compound	space group	system	lab value	functional	remark	result
ordered Mg₀.₇₅Hg₀.₂₅Te	P4̄m2	-	-	r²SCAN+rVV10	-	calculated electronic band gap 1.70 eV
NbCrMnO₆	P4₂nm	-	-	DFT-r2SCAN	-	formation energy from the elements -2.47 eV atom⁻¹
SnZr₃O₈	P4̄m2	-	-	a calculation of effective masses (r²SCAN on HSE06's structure, without spin-orbit coupling)	-	magnitude of the exchange splitting of the conduction band edge 0.00 eV; energy separation to the next conduction band at the CBM 0.31 eV; minimum splitting between the top two valence bands near the VBM 0.17 eV; hole effective mass in the lightest direction 2.39 mₑ; largest principal effective mass of holes 5.07 mₑ; magnitude of the exchange splitting of the valence band edge 0.00 eV
AlPtTa	F4̄3m	temperature: 300	-	Boltzmann equation in the hybrid HSE06	-	average lattice thermal conductivity at 300 K from the Boltzmann transport equation (HSE06) 62.39 W/(m K); HSE06 Boltzmann-transport lattice thermal conductivity κl along the poorest-conducting direction at 300 K 62.39 W/(m K); ratio of κL along the most conductive direction to that along the least conductive at 300 K (Boltzmann transport, HSE06) 1.00; average fractional linewidth Γ/ω at T = 300 K from the HSE06 phonon BTE 0.18 %; off-diagonal fraction κOD/κL at 300 K from phonon Boltzmann transport at the HSE06 level 0.13 %
LiAgIn2Te4	Pc	-	-	Boltzmann equation in r²SCAN	-	relative coherence contribution to the lattice thermal conductivity at 300 K (BTE, r2SCAN) 3.27 %; max-to-min anisotropy ratio of the phonon thermal conductivity at 300 K from r²SCAN BTE calculations 1.10; smallest principal value of the lattice thermal conductivity tensor at 300 K from the Boltzmann transport equation with r²SCAN 1.74 W/(m K); average frequency-normalised phonon broadening at 300 K at the r2SCAN level 1.9 %; average lattice thermal conductivity at 300 K from the Boltzmann transport equation with r2SCAN 1.83 W/(m K)
AgSi₂As₃	Cmc2₁	gap: G0W0, wavelength: 365, period: 100, width: 30, height: 150	-	Meep, on r²SCAN with the gap of G₀W₀@r²SCAN	-	extinction ratio of the wire grid at 365 nm 44.1 dB; pass-axis transmittance of the wire grid at 365 nm 60 %
SiS	Pmma	-	-	DFT-r2SCAN	-	magnetic moment per atom 0.00 μ_B/atom
ReMoV₂	Fm3̄m	-	-	DFT-r2SCAN	-	formation energy from the elements -0.33 eV atom⁻¹
BiGa₄Sb₃	I4̄2m	-	-	DFT-r2SCAN	-	bulk elastic modulus 50 GPa
ordered Nb₃In₀.₅Al₀.₅	Pm3̄	-	-	DFT-r2SCAN	-	magnetic moment per atom 0.00 μ_B/atom
HgAgPd₂(101) slab	P4/mmm	-	-	DFT-r2SCAN	-	WF 4.55 eV
OsTe₃(103) slab	Pnnm	-	-	r²SCAN+rVV10	-	WF 4.81 eV
Zn₂Mg₂Si₃As₆S	P1	-	-	r²SCANh, of the electrons alone, at long wavelengths	-	birefringence magnitude 0.058; optical index n 2.869
IrK₂C₂	P3̄m1	-	-	DFT-r2SCAN	-	formation energy from the elements 0.15 eV atom⁻¹
wurtzite aluminium antimonide	-	-	AlSb (F-43m): smallest direct gap = 2.22 eV (300 K, optical)	DFT-HSE06	-	calculated smallest valence-to-conduction band separation at the same k-point 1.65 eV
AlMg₂AgSe₄(001) slab	I4̄2m	-	-	r²SCAN+rVV10	-	surface energy 0.75 J/m²
vanadium(IV) oxide(B)	C2/m	-	-	DFT-r2SCAN	-	⟨ε2^inter⟩ (λ = 800–2500 nm) 8.6; mean absorption cross section per unit volume of a small sphere in water at wavelengths from 700 to 1350 nm 11.6 μm² per μm³; mean absorption cross section per unit volume of a small sphere in water at wavelengths from 400 to 700 nm 9.7 μm² per μm³
Ta₂Mn₃O₈	C2/c	-	-	r²SCAN+U	-	magnetic moment per atom 0.00 μ_B/atom
VMnMgF₆	P4₂nm	-	-	r²SCAN+U	-	magnetic moment per atom 0.22 μ_B/atom
AlOs₄Si₃(111) slab	P4/mmm	-	-	DFT-r2SCAN	-	WF 4.98 eV
PtNi₂O₄	Cmmm	temperature: 300	-	Boltzmann equation in r²SCAN+U	without scattering by spins	mean phonon thermal conductivity κph at 300 K calculated using r2SCAN with a Hubbard U correction 18.2 W/(m K); r2SCAN+U BTE phonon thermal conductivity κph in the direction of poorest heat conduction at 300 K 11.20 W/(m K); ratio of κph along the most conductive direction to that along the least conductive (300 K, Boltzmann equation, r²SCAN+U) 2.83
Fe₂MnO₅	Cmcm	-	-	PBEsol+DMFT at 600 K with no U on the anions	-	threshold energy hν for an absorption coefficient of 5 per μm (insulator, DMFT) 1.2 eV; absorption coefficient at a wavelength of 633 nm from dynamical mean-field theory 13.4 per μm; 633 nm optical reflectivity within DMFT 21 %; energy gap of the paramagnetic state in the DFT+DMFT calculation of optical properties 0.9 eV; solar absorptance αs of a 200 nm thick film (DMFT) 72 %
Be₄GeTe₅	P3m1	-	-	DFT-HSE06	-	calculated electronic band gap 1.39 eV
germanium(II) iodide	R3̄m	-	GeI2 (P-3m1): formation enthalpy = -92 kJ/mol (298 K)	rev-vdW-DF2	-	formation energy from the elements -0.34 eV atom⁻¹
Al₃MgSi₆	Pmma	-	-	DFT-r2SCAN	-	V/N 19.1 Å³ per atom
CdHgLi₂Rb₂S₄	P4̄m2	-	-	r²SCAN+rVV10	-	bulk elastic modulus 30 GPa
Sc₂PdB₃C₃Bi	P6̄	-	-	DFT-r2SCAN	-	calculated density 5.63 g/cm³; formation energy ΔEcp relative to the most competing phases 118 meV/atom; E_coh 6.04 eV atom⁻¹
Al₅Zr₂Si	C2/m	-	-	DFT-r2SCAN	-	line resistivity at 8 nm linewidth and 300 K (square cross-section, r2SCAN with any spin-orbit coupling correction) 39.9 uOhm cm; τ_Drude (300 K, r2SCAN, SOC-corrected where applicable) 26.0 fs; ρph(77 K) from Ziman's formula (r2SCAN, with any SOC correction) 1.22 uOhm cm; r2SCAN plasma frequency 4.03 eV; temperature coefficient of the phonon-limited resistivity at 300 K (r2SCAN, with any spin-orbit correction) 0.396 % per K; ρ_max/ρ_min over directions (r2SCAN, SOC-corrected where applicable) 1.14
Cu₅Te₄	P4mm	-	-	DFT-r2SCAN	-	formation energy from the elements -0.07 eV atom⁻¹
In₂HgTe₄	P4̄2m	-	-	r²SCAN+rVV10	-	formation energy from the elements -0.37 eV atom⁻¹
NiCa₂LiN₂	Pmmm	-	-	DFT-r2SCAN	the magnetic order is undecided	magnetic moment per atom 0.05 μ_B/atom
TiAl₉Cu₅S₂₀	C2/m	-	-	DFT-r2SCAN	-	photon-energy span of the hyperbolic band 0.00 eV; C* value in CIELAB colour space 7; L* 41; CIELAB red–green component 3; CIELAB b* -7; minimum principal-axis plasma energy ħω_p,min 1.66 eV